PBEsol run on Ge2CO6 [C2, No. 5] finished: electron effective mass = 0.52 m₀
revPBE run on MoZrO5 [Pm, No. 6], -0.5% biaxial strain parallel to (010) (remark: doubtful: the k-points may have missed a band edge, or a crossing of bands) finished: electron effective mass = 0.81 m₀